Calculated properties

Within HSE06, Gd₂GeO₅ (P2₁/c, #14) is found to have a theoretical electronic band gap of 5.63 eV.